Sn2TiSiO8 (space group P3m1, no. 156) | r2SCAN (remark: doubtful: the cell and its end members may not have kept one structure) | mixing energy relative to TiSi3O8 and TiSn3O8 in the P3m1 structure: 10.27 meV per atom
SnTiSi2O8 (space group P3m1, no. 156) | optB88-vdW (remark: doubtful: it includes the strain energy of another functional's geometry) | mixing energy relative to TiSi3O8 and TiSn3O8 in the P3m1 structure: 15.36 meV per atom